GGA-PBEsol gives CuGaOS (space group P3m1) a density of states within about 0.2 eV of the Fermi level of 0.310 states/eV per atom.
revPBE predicts that the (010) surface of WMo (space group Cmmm) (8.9 Å film) has a density of states within about 0.2 eV of the Fermi level of 0.771 states/eV per atom.